{"formula": "bare C54-TiSi2(001)", "case": "surface Ti atom (bonded to 8 Si, and to C of the adsorbate; 0.1 Å above the adsorbate-free surface's top heavy atom) beside intact adsorbed MgCp2, coverage 0.64 per nm²", "xc": "RPBE ΔSCF on r2SCAN+rVV10 geometries", "remark": "its lab check passed, but had no case like this; the thin slab distorts; the surface is metastable, as it has a lower form; partly dissociated, with a bond stretched by over 18%", "core-level Ti 2p3/2 binding-energy shift (relative to the substrate's own line) [eV]": 0.66}
{"formula": "clean TiN(100)", "case": "surface Ti atom (bonded to 5 N, and to N of the adsorbate; 0.1 Å below the adsorbate-free surface's top heavy atom) beside intact adsorbed trisilylamine, surface concentration Γ = 0.86 nm⁻²", "xc": "RPBE ΔSCF on r2SCAN+rVV10 geometries", "remark": "its lab check passed, but had no case like this; at best metastable, as a reacted form is lower", "core-level Ti 2p3/2 binding-energy shift (relative to the substrate's own line) [eV]": -0.09}